## AlIn3PAsSb2 (Cm)
HSE06 hybrid DFT results
remark: doubtful: it includes the strain energy of another functional's geometry
mixing energy relative to In4PAsSb2 and Al4PAsSb2 in the I-42m structure: 1.716 meV atom⁻¹